[r2SCAN+D3(BJ)] PdZrAs₂(100) (space group P4/nmm), 7.7 Å thick layer: E_surf = 1.64 J m-2
[MS-PBEl] Nb₂WSi₂ (space group P4/mbm) (remark: doubtful: it includes the strain energy of another functional's geometry): ΔEf = -0.46 eV atom⁻¹
[DFT-r2SCAN] Ga₆Sn(101) (space group P4/nbm), 9.4 Å thick layer: E_surf = 0.48 J m-2
[HISS+SOC] Ti₃C₂N (space group C2/m): DOS within ~0.4 eV of EF = 0.183 states/eV per atom